Crystal & Space group & Case & Theory & Remark & Result \\
\hline
Ge$_2$Se$_3$Sn$_2$Te & No. 38 & - & r²SCAN+rVV10 & - & density 5.980 g/cm³; mean distance to the nearest neighbour 2.647 Å; lattice constant a 8.427 Å; lattice constant b 4.223 Å; lattice constant c 11.66 Å; mean distance from the Ge site to its 5 nearest neighbours 2.901 Å \\
Mg$_2$O$_4$Sn & No. 12 & uniaxial strain ε = +0.75% along [100] & GGA-PBEsol & - & electron effective mass 0.29 m_e \\
CdHg$_3$Se$_3$Te & No. 38 & - & MACE-MPA-0+D3(BJ) (machine-learned potential) & without LO-TO splitting & highest zone-center phonon 159 cm-1 \\
vacancy-ordered double perovskite Br$_6$Cs$_2$Pt & - & - & MACE-MPA-0 (machine-learned potential) & - & longitudinal speed of sound in a polycrystal 1.920 km/s; transverse speed of sound in a polycrystal 1.098 km/s; elastic Debye temperature 108.1 K \\
MgAl2Se4 & Ima2 & C2 order & GGA-PBEsol & - & longitudinal speed of sound in a polycrystal 4.253 km/s; transverse speed of sound in a polycrystal 2.303 km/s; elastic Debye temperature 263.0 K \\
As$_2$CoRh & No. 164 & - & GGA-PBEsol & - & bulk modulus 184 GPa \\
Ba$_2$O$_8$Ru$_3$ & No. 12 & -3.6% (001) biaxial strain & LDA & - & density of states within about 0.4 eV of the Fermi level 0.643 states/eV per atom \\
KLaO$_6$Ti$_2$ & No. 225 & - & GGA-PBEsol & - & computed smallest direct gap 1.748 eV \\
Ga$_6$MnZn$_6$ & No. 12 & - & PBEsol+SOC & - & computed band gap 0.00 eV \\
In$_2$Te & No. 63 & under an applied pressure of 1 GPa & rev-vdW-DF2 & - & density of states within about 0.2 eV of the Fermi level 0.438 states/eV per atom \\
Cu$_2$Se$_3$Si & No. 8 & Cm configuration, 50% heteroatomic pairs & AM05 & - & density of states within about 0.4 eV of the Fermi level 0.279 states/eV per atom \\
Fr2NiF6 & Fm-3m & -0.75% biaxial strain in the (001) plane & GGA-PBEsol & - & computed smallest direct gap 1.698 eV \\